First-principles data

At the hybrid DFT (HSE06) level, Hf-site Ga neighboring Hf-site Ta in ordered Hf$_{0.5}$Zr$_{0.5}$O$_{2}$ in Pc (alloy with ordered site occupancy) shows a pair binding energy for Fermi level in the middle of the gap (positive = bound) of 0.35 eV and a pair binding energy for neutral pair from neutral constituents (positive = bound) of 4.14 eV. According to hybrid DFT (HSE06), Mg on Ga's site next to interstitial Li in wurtzite GaN in P63mc has a pair binding energy for Fermi level at the valence band maximum (positive = bound) of 0.47 eV, a pair binding energy for Fermi level in the middle of the gap (positive = bound) of 0.60 eV, a pair binding energy for Fermi level at the conduction band minimum (positive = bound) of 0.60 eV and a pair binding energy for neutral pair from neutral constituents (positive = bound) of 3.67 eV. According to PBE0, Hf-site Y neighboring Hf-site Y in hafnia in Pca2$_{1}$ (remark: the host may rearrange around Y_Hf–Y_Hf(+1); the host may rearrange around Y_Hf(+1)) has a pair binding energy for Y$_{\mathrm{Hf}}^{0}$ + Y$_{\mathrm{Hf}}^{+1}$ → (Y$_{\mathrm{Hf}}$-Y$_{\mathrm{Hf}}$)$^{+1}$ (positive = bound) of 0.36 eV. According to hybrid DFT (HSE06), In on Ga's site next to interstitial O in β-Ga2O3 in C2/m (remark: the host may rearrange around In_Ga–O_i(+2)) has a pair binding energy for In$_{\mathrm{Ga}}^{0}$ + O$_{\mathrm{i}}^{+1}$ + h⁺ → (In$_{\mathrm{Ga}}$-O$_{\mathrm{i}}$)$^{+2}$ (positive = bound) of 0.33 eV. According to hybrid DFT (HSE06), Al-site Ca neighboring Al-site Ca in alpha-aluminum oxide in R$\bar{3}$c (remark: the host may rearrange around Ca_Al–Ca_Al(+2)) has a pair binding energy for Fermi level at the valence band maximum (positive = bound) of 0.17 eV. According to hybrid DFT (HSE06), Al-site Ti neighboring Al-site Zr in wurtzite aluminum nitride has a pair binding energy for Ti$_{\mathrm{Al}}^{+1}$ + Zr$_{\mathrm{Al}}^{+1}$ → (Ti$_{\mathrm{Al}}$-Zr$_{\mathrm{Al}}$)$^{+2}$ (positive = bound) of -0.51 eV, a pair binding energy for Ti$_{\mathrm{Al}}^{0}$ + Zr$_{\mathrm{Al}}^{+1}$ → (Ti$_{\mathrm{Al}}$-Zr$_{\mathrm{Al}}$)$^{+1}$ (positive = bound) of 0.24 eV, a pair binding energy for Ti$_{\mathrm{Al}}^{0}$ + Zr$_{\mathrm{Al}}^{0}$ → (Ti$_{\mathrm{Al}}$-Zr$_{\mathrm{Al}}$)$^{0}$ (positive = bound) of 0.75 eV, a pair binding energy for Ti$_{\mathrm{Al}}^{-1}$ + Zr$_{\mathrm{Al}}^{0}$ → (Ti$_{\mathrm{Al}}$-Zr$_{\mathrm{Al}}$)$^{-1}$ (positive = bound) of 0.97 eV and a pair binding energy for Ti$_{\mathrm{Al}}^{-1}$ + Zr$_{\mathrm{Al}}^{-1}$ → (Ti$_{\mathrm{Al}}$-Zr$_{\mathrm{Al}}$)$^{-2}$ (positive = bound) of 0.71 eV. According to hybrid DFT (HSE06), a vacancy of O next to a vacancy of O in InGaZnO4 in P2/m (an ordered alloy) (remark: v_O–v_O(+4) may not be converged) has a pair binding energy for V$_{\mathrm{O}}^{+2}$ + V$_{\mathrm{O}}^{+2}$ → (V$_{\mathrm{O}}$-V$_{\mathrm{O}}$)$^{+4}$ (positive = bound) of -0.51 eV. At the hybrid DFT (HSE06) level, Ge-site Si neighboring a Ge vacancy in α-quartz germania in P3$_{1}$21 (remark: Si_Ge–v_Ge(0) has rearranged away from the named sites; the host may rearrange around Si_Ge–v_Ge(0); Si_Ge–v_Ge can rearrange into a lower defect; v_Ge can rearrange into a lower defect) shows a pair binding energy for Fermi level at the host's own trapped hole's level (positive = bound) of 0.32 eV, a pair binding energy for Fermi level in the middle of the gap (positive = bound) of 0.32 eV and a pair binding energy for neutral pair from neutral constituents (positive = bound) of 0.32 eV. At the hybrid DFT (HSE06) level, Si-site B neighboring a N vacancy in beta-silicon nitride (remark: B_Si–v_N(-2) has rearranged away from the named sites) shows a pair binding energy for B$_{\mathrm{Si}}^{-1}$ + V$_{\mathrm{N}}^{-1}$ → (B$_{\mathrm{Si}}$-V$_{\mathrm{N}}$)$^{-2}$ (positive = bound) of -0.67 eV. At the DFT (r2SCAN) level, Au on a lattice site neighboring Mn in an interstitial position in c-silicon shows a pair binding energy for Au$_{\mathrm{Si}}^{0}$ + Mn$_{\mathrm{i}}^{+1}$ → (Au$_{\mathrm{Si}}$-Mn$_{\mathrm{i}}$)$^{+1}$ (positive = bound) of 1.26 eV, a pair binding energy for Au$_{\mathrm{Si}}^{-1}$ + Mn$_{\mathrm{i}}^{+1}$ → (Au$_{\mathrm{Si}}$-Mn$_{\mathrm{i}}$)$^{0}$ (positive = bound) of 1.46 eV and a pair binding energy for Au$_{\mathrm{Si}}^{-1}$ + Mn$_{\mathrm{i}}^{0}$ → (Au$_{\mathrm{Si}}$-Mn$_{\mathrm{i}}$)$^{-1}$ (positive = bound) of 1.28 eV. According to PBE0, Zr-site Hf neighboring a Zr vacancy in m-zirconium dioxide (remark: the host may rearrange around Hf_Zr–v_Zr(-1); Hf_Zr–v_Zr can rearrange into a lower defect; the host may rearrange around v_Zr(-1); v_Zr can rearrange into a lower defect) has a pair binding energy for Hf$_{\mathrm{Zr}}^{0}$ + V$_{\mathrm{Zr}}^{-1}$ → (Hf$_{\mathrm{Zr}}$-V$_{\mathrm{Zr}}$)$^{-1}$ (positive = bound) of 0.02 eV. At the hybrid DFT (HSE06) level, C on Si's site next to C on Si's site in α-quartz SiO2 in P3221 (remark: C_Si–C_Si(0) may not be converged) shows a pair binding energy for Fermi level in the middle of the gap (positive = bound) of -0.57 eV and a pair binding energy for neutral pair from neutral constituents (positive = bound) of -0.57 eV.